First-principles data

According to DFT (r2SCAN), the Oᵢ–B_{Si} pair in β-Si₃N₄ (charge-state-specific ground-state geometry) (remark: not checked against measurements) has a defect relaxation volume in charge state -1 at EF = E_VBM of -4.7 Å3, a relaxation volume for q = -1, EF at the CBM of -7.0 Å3, a gradient of formation energy against tensile biaxial strain, (001) plane, charge -1, p-type limit (EF at VBM) of 146 meV/%, a dE_f/dε for uniaxial stress ∥ [100] (ε > 0 in tension, q = -1, EF = E_VBM, min. over orientations) of -12 meV/% and a maximum strain derivative of the defect formation energy over orientations, uniaxial tension along [100], charge state -1, Fermi level at the VBM of 88 meV/%.

According to r2SCAN+rVV10 on rescaled PBEsol geometries, the [11̄1] step on the (110) surface of cubic Ta in Im3̄m, #229 (one atomic layer in height, derived from (3 2 1̄) without reconstruction, steps separated by terraces of width 6.7 Å) (remark: this method missed its lab check; run without spin, though a magnetic state lies lower) has a step energy per repeat unit along the edge of 565 meV and a step formation energy β per unit length of 197.5 meV/Å.

At the DFT (r2SCAN) level, interstitial Hf in amorphous WN (inserted into the largest voids, then relaxed, average over sites) (remark: not checked against measurements; a learned potential made the glass; the glass settled further at some sites) shows an E_sol (ref. bulk Hf) of -2.19 eV.

At the rev-vdW-DF2 level, the fragmentation Ta(HBr)NBr₂(a) → TaNBr₂(a) + HBr(a) on (101̄1)-oriented ε-TaN with nitrogen termination (remark: this method puts whole depositions too far uphill) shows a ΔE_rxn (species adsorbed separately) of -0.70 eV.

According to rev-vdW-DF2 with HSE06 band edges, the W_{Sr} defect in tausonite (TiSrO₃) (each chemical potential set to the energy per atom of the pure element) (remark: not checked against measurements) has a defect formation enthalpy with the Fermi energy at midgap of 1.78 eV and a defect charge state q (EF at midgap) of 4 e.

According to LDA on r2SCAN+rVV10 geometries, a vacuum-separated Hf₀.₅Zr₀.₅O₂ (110) slab containing 4 cation planes and constructed from the tetragonal structure (space group P42/nmc) (2 O replaced (2 F for each) per 26 Å² surface cell per side, layer-by-layer Hf/Zr ordering, indices of the 3.6 × 3.6 × 5.2 Å bulk cell) (remark: not checked against measurements; the film left that phase as it relaxed, and what it became depends on the search) has a surface excess energy per unit area, averaged over the top and bottom surfaces and referenced to the crystal and free HF and H₂O at 0 K of -1.642 J m-2, a relative energy ΔE with the bulk m-phase (P21/c) and isolated HF and H₂O at 0 K as reference states of -587.4 meV per cation and an unsigned vacuum potential jump ΔV_vac between opposite faces of 0.00 eV.

At the ωB97M(2)//PBE0-D3(BJ) level, the gas-phase reaction SiCl3(NHMe) → SiHCl3 + HN=CH2 (remark: not checked against measurements) shows a heat of reaction at 298 K (ΔH, negative if exothermic) of 182.9 kJ/mol.

According to RPBE//rev-vdW-DF2, SiClN(CH₃)₂(a) → SiN(CH₃)₂(a) + Cl(a) on the Si-terminated (101̄2) face of TaSi₂ has an activation energy (Ea) relative to the adsorbed reactant state of 0.56 eV.

According to PBE0-D3(BJ) on r2SCAN+rVV10 geometries, the reaction Si-O + HF → Si-F + H-O of one molecule with one Si-O bond in BSG oxide with a 4:15 B-to-Si atomic ratio (simulation cell Si₃₀B₈O₇₂) (breaking one 1.63 Å bond picked to give a low-energy product, where the target Si has 4 bonds to O and the outgoing O has 1 to B and 1 to Si, meeting at 137°) (remark: the glass is a bond-switching model) has a computed zone-centre energy gap of the cell prior to the molecule's arrival of 8.28 eV, a computed supercell band gap at Γ with the unreacted molecule nearby of 8.23 eV, a computed Γ-point band gap of the cell at the transition state of 8.27 eV and a computed Γ-point electronic gap of the cell in the reaction's final state of 8.36 eV.

At the DFT (r2SCAN) level, Mg at the Σ7 (213̄0)[0001] symmetric tilt grain boundary in hcp Ru (substitutional solute on the Ru site, 3.28 atoms nm⁻²) shows a minimum Mg-Ru distance of 2.74 Å, a q_Bader(Mg solute) of 1.61 e and an extra boundary-normal displacement of the grains compared with the clean boundary (positive = expansion) of 0.12 Å.

According to ωB97X-D3(BJ), gaseous BCl2(NEtMe) (name: dichloro(ethylmethylamino)borane) has a B partial atomic charge (Hirshfeld) of 0.16 e, a per-atom Cl Hirshfeld charge of -0.10 e and a Hirshfeld group charge of the methylethylamido (NMeEt) ligand of 0.04 e.

According to DD-RSH-CAM, the Sn_{Ge} defect in α-GeSe has a r_min(Sn–Se), charge state q = 0 of 2.73 Å and an off-centre displacement of the Sn atom at charge 0 of 0.20 Å.

According to ωB97X-D3(BJ), the gas-phase oxidative addition IrCp + SiH2Cl2 → IrH(SiHCl2)Cp has a ΔrS(298 K, 1 bar) of -194.0 J/(mol K) and a ΣZPE(products) − ΣZPE(reactants) of 8.5 kJ/mol.

According to scalar-relativistic Hartree-Fock, an isolated neutral Kr–W atom pair (lowest-energy electronic solution found, vs. two non-interacting atoms) (remark: not checked against measurements) has an interatomic potential at 0.35 Å of 9075.0 eV, an interatomic potential at 0.4 Å of 6215.9 eV, an interatomic potential at 0.45 Å of 4390.1 eV, an interatomic potential at 0.5 Å of 3144.7 eV, an interatomic potential at 0.6 Å of 1646.9 eV and an interatomic potential at 0.7 Å of 929.5 eV.

According to HSE06-D3(BJ)//r2SCAN+rVV10, the etch step (*Si)3SiF + NH3(g) → (*Si)3Si(NH2) + HF(g) (NH3 replacing F) on F-Si(111) surface with each top Si atom singly terminated (cell area 1.15 nm²) (remark: not checked against measurements) has an energy of adsorption before reaction (negative = favourable) of -0.33 eV, an E(separated products) − E(separated reactants) of 0.42 eV, a ΔE (separated reactants → adsorbed products) of 0.16 eV and a desorption energy E_des of the volatile product of 0.26 eV.

According to DD-PBE0 on HSE06 geometries, the Fᵢ defect in monoclinic indium gallium zinc oxide (InGaZnO₄) in P2/m, #10 (Ga and Zn ordered in rows, charge 0, spin 1/2, about Cs symmetry, nucleus: O with 1 Ga at 1.90 Å and 2 Zn at 1.99 Å, 2.22 Å from the atom with the most spin) has a ¹⁷O isotropic hyperfine coupling constant of -65.2 MHz, an anisotropic part b of the ¹⁷O hyperfine interaction (A∥ = a_iso + 2b) of -66.7 MHz, a ¹⁷O quadrupole coupling constant of -5.20 MHz and a N↑ − N↓ in the atom's Voronoi cell of 0.400 electrons.